Simulation summary

Compound, Symmetry, Case, Functional, Result
Nb6AlGa, P-4m2, 2 + 2 superlattice, PBEsol, heat of formation -0.20 eV/atom
ZrTiGe2, "Pmn21, orthorhombic", -, PET-OMat-S (machine-learned potential), heat of formation -0.69 eV/atom
GaSe, -, 2D sheet, r²SCAN, VBM depth below vacuum 6.14 eV
InAl3P4, "Amm2, orthorhombic", -, r²SCAN, density 3.060 g/cm3; average nearest-neighbor distance ⟨d_NN⟩ 2.386 Å; a 3.943 Å; unit cell dimension b 7.890 Å; cell length c 11.15 Å; average distance from P to its 4 nearest neighbors 2.416 Å